Calculated properties

When a surface N atom (bonded to 2 H and 2 Si; donating 2 H bonds to O; 1.3 Å below the adsorbate-free surface's top heavy atom) beside intact adsorbed Si2Cl6 on Si3N4(0001) (β phase, OH: 6.0 nm⁻², NH: 6.0 nm⁻²) (adsorbed at an areal density of 0.67/nm²) is calculated with r2SCAN ΔSCF on r2SCAN+rVV10 geometries (remark: its lab check passed, but had no case like this; the surface is metastable, as it has a lower form; partly dissociated, with a bond stretched by over 18%; a bond of the surface opens), the N 1s BE (vs. E_vac of the adsorbate-free surface, one-point calibration to experiment) is 405.86 eV, the N 1s binding energy shift relative to the substrate peak is 3.03 eV, the N 1s BE shift from the substrate line (initial-state part only) is 2.39 eV and the final-state (screening) contribution to the N 1s binding energy shift from the substrate line is 0.64 eV.

When an N atom (in C4H12N2Si; bonded to 2 C and Si, and to Ir of the surface) of reacted SiH2(NMe2)2 (split into C4H12N2Si (on Ir and O), H (on O) and H (on Ir)) on Ir(111)-(2×2) with 0.25 ML of O in fcc sites (adsorbed at an areal density of 0.98/nm²) is calculated with PBEsol ΔSCF on r2SCAN+rVV10 geometries (remark: its lab check passed, but had no case like this; other products may be lower), the N 1s core-level binding energy relative to EF (calibrated against one experimental peak) is 399.01 eV.

When an N atom (in C6H18N3Sn; bonded to 2 C and Sn; one of 3 alike) of the adsorbed product of the step O-H* + Sn(NMe2)4 → O-Sn(NMe2)3* + HNMe2 on Ge(100)-2×1 surface saturated with H–Ge–Ge–OH dimers, all oriented the same way within a row (adsorbed at an areal density of 0.78/nm²) is calculated with HSE06 ΔSCF on r2SCAN+rVV10 geometries (remark: its lab check passed, but had no case like this; the product may have lower forms), the N 1s BE (vs. E_vac of the adsorbate-free surface, one-point calibration to experiment) is 403.10 eV.

When an N atom (in C9H24HfN3; bonded to 2 C and Hf, and to Al of the surface; one of 2 alike) of the adsorbed product of the step O-H* + Hf(NEtMe)4 → O-Hf(NEtMe)3* + HNEtMe on chlorinated α-Al2O3(0001), with 5.1 terminal Cl and 5.1 bridging OH per nm² (coverage 0.73 per nm²) is calculated with r2SCAN ΔSCF on r2SCAN+rVV10 geometries (remark: its lab check passed, but had no case like this; the product may have lower forms), the N 1s BE (vs. E_vac of the adsorbate-free surface, one-point calibration to experiment) is 405.29 eV.

We ran r2SCAN ΔSCF on r2SCAN+rVV10 geometries on an N atom (in C4H12N2Sn; bonded to 2 C and Sn, and to Hf of the surface) of the adsorbed product of the step O-H* + O-Sn(NMe2)3* → (O)2Sn(NMe2)2* + HNMe2 (earlier: Sn(NMe2)4 binds at O-H and loses NMe2 as HNMe2) on hydroxylated monoclinic HfO2(-111) surface (2.3 terminal OH/nm², 2.3 bridging OH/nm²) (adsorbed at an areal density of 0.76/nm²) (remark: its lab check passed, but had no case like this; the product may have lower forms) and found that its N 1s BE (vs. E_vac of the adsorbate-free surface, one-point calibration to experiment) is 403.65 eV.

When an N atom (in C8H24MoN4; bonded to 2 C and Mo; one of 3 alike) of reacted Mo(NMe2)4 (inserted into a surface Si-O bond) on am-SiO2 with a surface F concentration of 4.1 at./nm² (adsorbed at an areal density of 0.69/nm²) is calculated with PBEsol ΔSCF on r2SCAN+rVV10 geometries (remark: its lab check passed, but had no case like this; one small patch, and a learned potential made the glass; the surface is metastable, as it has a lower form; other products may be lower), the N 1s BE (vs. E_vac of the adsorbate-free surface, one-point calibration to experiment) is 403.34 eV.

We ran r2SCAN ΔSCF on r2SCAN+rVV10 geometries on an N atom (in C8H25HfN4; bonded to 2 C and Hf; one of 3 alike) of reacted Hf(NMe2)4 (turned into C8H25HfN4 (with H from the slab, on F)) on GaN(10-10), with one F on each top Ga and one H on each top N (adsorbed at an areal density of 1.01/nm²) (remark: its lab check passed, but had no case like this; other products may be lower) and found that its N 1s BE (vs. E_vac of the adsorbate-free surface, one-point calibration to experiment) is 403.61 eV, its N 1s binding energy shift relative to the substrate peak is -0.10 eV, its N 1s BE shift from the substrate line (initial-state part only) is -1.43 eV and its final-state (screening) contribution to the N 1s binding energy shift from the substrate line is 1.33 eV.

When an N atom (bonded to 2 H and C, and to Ga of the surface; donating an H bond to O) of intact adsorbed aniline on clean β-Ga2O3(010) slab (adsorbed at an areal density of 0.73/nm²) is calculated with HSE06 ΔSCF on r2SCAN+rVV10 geometries (remark: its lab check passed, but had no case like this; the surface is metastable, as it has a lower form), the N 1s BE (vs. E_vac of the adsorbate-free surface, one-point calibration to experiment) is 406.24 eV.

We ran PBEsol ΔSCF on r2SCAN+rVV10 geometries on an N atom (in C8H24N4Ta; bonded to 2 C and Ta, and to Zr of the surface; one of 2 alike) of the adsorbed product of the step O-H* + Ta(NMe2)5 → O-Ta(NMe2)4* + HNMe2 on hydroxyl-covered monoclinic ZrO2(001) with a bridging OH density of 7.5 × 10¹⁴ cm⁻² (adsorbed at an areal density of 0.93/nm²) (remark: its lab check passed, but had no case like this; the product may have lower forms) and found that its N 1s BE (vs. E_vac of the adsorbate-free surface, one-point calibration to experiment) is 402.78 eV.

When an added N atom (bonded to 3 Ti at 2.00 to 2.29 Å and 2 Zr at 2.16 to 2.39 Å; 1.4 Å outside the electrode's outer plane that the polarization points away from) at interstitial N (1.4 Å outside the electrode's outer plane that the polarization points away from) in a stack of orthorhombic Hf0.5Zr0.5O2 between TiN(111) electrodes with 5.6 more O per nm² is calculated with r2SCAN ΔSCF (remark: atoms' shifts narrowly missed their lab check; one small model of the interface; the oxide has a head-to-head domain wall; includes a wider rearrangement of the stack; atoms move off their sites), the N 1s BE (vs. EF, calibrated to one measured line) is 396.53 eV and the N 1s core-level shift relative to the mean binding energy inside the defect-free electrode is -0.45 eV.

We ran RPBE ΔSCF on r2SCAN+rVV10 geometries on an N atom (bonded to 3 H, and to Ta of the surface) of intact adsorbed NH3 on bare cubic TaN(100), distorted (coverage 0.65 per nm²) (remark: its lab check passed, but had no case like this; the thin slab distorts; the surface is metastable, as it has a lower form; the slab is probably too thin, so it may be 0.4 eV off) and found that its N 1s core-level binding energy relative to EF (calibrated against one experimental peak) is 400.99 eV and its N 1s binding energy shift relative to the substrate peak is 2.54 eV.

When an N atom (bonded to 2 C and Zr) of intact adsorbed ZrCp(NMe2)3 on clean NiSi(010) (Pnma setting, b the shortest axis) (adsorbed at an areal density of 0.44/nm²) is calculated with r2SCAN ΔSCF on r2SCAN+rVV10 geometries (remark: its lab check passed, but had no case like this; the thin slab distorts; the surface is metastable, as it has a lower form; partly dissociated, with a bond stretched by over 18%), the N 1s core-level binding energy relative to EF (calibrated against one experimental peak) is 398.02 eV.

When an N atom (bonded to O of the surface) of reacted NF3 (split into NO (with O from the slab, with no bond to the surface) and 3 × F (on Cu)) on bare Cu2O(111) (coverage 0.81 per nm²) is calculated with r2SCAN ΔSCF on r2SCAN+rVV10 geometries (remark: its lab check passed, but had no case like this; another termination may be more stable; the surface is metastable, as it has a lower form; includes a rearrangement of the slab; other products may be lower; less sure, as electrons probably drifted into a level that the hole pulls down; functionals disagree widely), the N 1s BE (vs. E_vac of the adsorbate-free surface, one-point calibration to experiment) is 406.78 eV.

When an N atom (in C5H16NSi2; bonded to H and 2 Si, and to Pt of the surface) of reacted SiMe3(NHSiMe3) (split into C5H16NSi2 (on Pt) and CH3 (on Pt)) on clean Pt(111) (adsorbed at an areal density of 0.94/nm²) is calculated with r2SCAN ΔSCF on r2SCAN+rVV10 geometries (remark: its lab check passed, but had no case like this; other products may be lower), the N 1s core-level binding energy relative to EF (calibrated against one experimental peak) is 397.84 eV.

When a surface N atom (bonded to 2 H and Si, and to Al of the adsorbate; donating an H bond to N; 0.1 Å below the adsorbate-free surface's top heavy atom) beside intact adsorbed AlEt3 on Si(100)-(2×1), with one NH2 and one H on each dimer, and every NH2 on the same side of the row (coverage 0.85 per nm²) is calculated with r2SCAN ΔSCF on r2SCAN+rVV10 geometries (remark: its lab check passed, but had no case like this), the N 1s BE (vs. E_vac of the adsorbate-free surface, one-point calibration to experiment) is 403.16 eV.

When an N atom (in a molecule with no bond to the surface; bonded to H, C and N) of intact adsorbed benzotriazole on H/Ru(0001) (1 ML, fcc hollow) (adsorbed at an areal density of 0.99/nm²) is calculated with r2SCAN ΔSCF on r2SCAN+rVV10 geometries (remark: its lab check passed, but had no case like this; a charge-transfer final state, so the main line may lie higher), the N 1s core-level binding energy relative to EF (calibrated against one experimental peak) is 400.67 eV.

When a surface N atom (bonded to 5 Ti, and to Zr of the adsorbate; 0.1 Å above the adsorbate-free surface's top heavy atom) beside the adsorbed product of the step Zr(NMe2)4 → Zr(NMe2)3* + NMe2* on bare TiN (100) substrate (adsorbed at an areal density of 0.86/nm²) is calculated with r2SCAN ΔSCF on r2SCAN+rVV10 geometries (remark: its lab check passed, but had no case like this; the program warned about the relaxation's electronic state; the product may have lower forms), the N 1s core-level binding energy relative to EF (calibrated against one experimental peak) is 397.46 eV, the N 1s binding energy shift relative to the substrate peak is 0.24 eV, the N 1s BE shift from the substrate line (initial-state part only) is 0.23 eV and the final-state (screening) contribution to the N 1s binding energy shift from the substrate line is 0.01 eV.

We ran r2SCAN ΔSCF on an N atom (bonded to 6 Ti at 2.07 to 2.15 Å; 3.0 Å from the defect's centre; 2.2 Å into the electrode from the electrode's other outer plane) at O on N's site (4.3 Å into the electrode from the electrode's outer plane) in a stack of amorphous ZrO2 sandwiched between TiN(001) electrodes with 5.2 additional O atoms/nm² (remark: atoms' shifts narrowly missed their lab check; one small model of the interface) and found that its N 1s BE (vs. EF, calibrated to one measured line) is 397.22 eV and its N 1s core-level shift relative to the mean binding energy inside the defect-free electrode is -0.06 eV.

We ran r2SCAN ΔSCF on HSE06 geometries on an added N atom (bonded to 1 Si at 1.68 Å, 1 Zn at 1.91 Å and 1 In at 2.03 Å; 0.6 Å into the amorphous InGaZnO4 from the interface) at an O vacancy with 2 N in place of 2 O beside it (charge 0; 1.3 Å into the amorphous InGaZnO4 from the interface) in a stack of amorphous SiO2 on amorphous InGaZnO4 (model 2) (remark: atoms' shifts narrowly missed their lab check; one small model of the interface; includes a wider rearrangement of the stack; atoms move off their sites) and found that its N 1s core level to amorphous InGaZnO4 VBM energy separation (calibrated to one measured peak) is 394.60 eV.

We ran PBEsol ΔSCF on r2SCAN+rVV10 geometries on an N atom (in C2H6N; bonded to 2 C, and to 2 Cu of the surface; one of 2 alike) of the adsorbed product of the step Ti(NMe2)3* → Ti(NMe2)2* + NMe2* (earlier: Ti(NMe2)4 dissociates at its bond to NMe2) on bare Cu(111) (coverage 1.14 per nm²) (remark: its lab check passed, but had no case like this; the product may have lower forms) and found that its N 1s core-level binding energy relative to EF (calibrated against one experimental peak) is 397.96 eV.

When an N atom (in C6H18N3Sn; bonded to 2 C and Sn; one of 2 alike) of the adsorbed product of the step O-H* + Sn(NMe2)4 → O-Sn(NMe2)3* + HNMe2 on hydroxylated wurtzite ZnO(10-10), with 3.0 terminal OH, 3.0 bridging OH and 3.0 H2O per nm² (coverage 0.75 per nm²) is calculated with r2SCAN ΔSCF on r2SCAN+rVV10 geometries (remark: its lab check passed, but had no case like this; the product may have lower forms), the N 1s BE (vs. E_vac of the adsorbate-free surface, one-point calibration to experiment) is 402.26 eV.

When an N atom (bonded to 2 C and Hf; one of 3 alike) of intact adsorbed Hf(NMe2)4 on Si0.5Ge0.5(100)-(2×1), with one Cl on each dimer atom (coverage 0.82 per nm²) is calculated with r2SCAN ΔSCF on r2SCAN+rVV10 geometries (remark: its lab check passed, but had no case like this; one random arrangement of the alloy; at best metastable, as a reacted form is lower), the N 1s BE (vs. E_vac of the adsorbate-free surface, one-point calibration to experiment) is 403.14 eV.

When an N atom (bonded to 6 Ti at 2.08 to 2.11 Å; 3.0 Å from the defect's centre; 2.1 Å into the electrode from the electrode's other outer plane) at O on N's site (4.2 Å into the electrode from the electrode's outer plane) in a stack of amorphous HfO2 sandwiched between TiN(001) electrodes is calculated with r2SCAN ΔSCF (remark: atoms' shifts narrowly missed their lab check; one small model of the interface; the stack has a lower, rebuilt form), the N 1s BE (vs. EF, calibrated to one measured line) is 397.41 eV and the N 1s core-level shift relative to the mean binding energy inside the defect-free electrode is 0.28 eV.

We ran PBEsol ΔSCF on r2SCAN+rVV10 geometries on an N atom (in C7H11NTi; bonded to 2 C and Ti) of the adsorbed product of the step O-H* + O-Ti(C5H5)(NMe2)2* → (O)2Ti(C5H5)(NMe2)* + HNMe2 (earlier: TiCp(NMe2)3 binds at O-H and loses NMe2 as HNMe2) on hydroxylated anatase TiO2 (001) facet with 4.7 singly coordinated OH groups per nm² (adsorbed at an areal density of 0.78/nm²) (remark: its lab check passed, but had no case like this; the real surface's full reconstruction is left out; the product may have lower forms) and found that its N 1s BE (vs. E_vac of the adsorbate-free surface, one-point calibration to experiment) is 403.09 eV.

We ran PBEsol ΔSCF on r2SCAN+rVV10 geometries on an N atom (in C2H6N; bonded to 2 C, and to P of the surface) of reacted Sn(NMe2)4 (split into C6H18N3Sn (on In) and C2H6N (on P)) on bare InP (110) substrate (adsorbed at an areal density of 0.68/nm²) (remark: its lab check passed, but had no case like this; other products may be lower) and found that its N 1s BE (vs. E_vac of the adsorbate-free surface, one-point calibration to experiment) is 403.85 eV.

When an N atom (bonded to 2 C and Hf, and to Al of the surface; one of 2 alike) of intact adsorbed Hf(NMe2)4 on AlN(0001), with three F for every four top Al atoms (coverage 1.00 per nm²) is calculated with r2SCAN ΔSCF on r2SCAN+rVV10 geometries (remark: its lab check passed, but had no case like this; the slab has an unscreened polarization field; partly dissociated, with a bond stretched by over 18%; the slab's own field lowers the top's lines by roughly 0.55 eV against the substrate's; a bond of the surface opens), the N 1s BE (vs. E_vac of the adsorbate-free surface, one-point calibration to experiment) is 404.60 eV, the N 1s binding energy shift relative to the substrate peak is 1.27 eV and the N 1s BE shift from the substrate line (initial-state part only) is 0.96 eV.

When an N atom (in C7H12NOZr; bonded to 2 C and Zr; accepting an H bond from O) of the adsorbed product of the step O-Zr(C5H5)(NMe2)2* + H2O → O-Zr(C5H5)(NMe2)(OH)* + HNMe2 (earlier: ZrCp(NMe2)3 binds at O-H and loses NMe2 as HNMe2) on hydroxylated h-La2O3(0001) with 10.0 OH nm⁻² (adsorbed at an areal density of 0.83/nm²) is calculated with HSE06 ΔSCF on r2SCAN+rVV10 geometries (remark: its lab check passed, but had no case like this; one of several forms of this termination; the surface is metastable, as it has a lower form; the product may have lower forms; a little less sure, as it converged slowly), the N 1s BE (vs. E_vac of the adsorbate-free surface, one-point calibration to experiment) is 400.93 eV.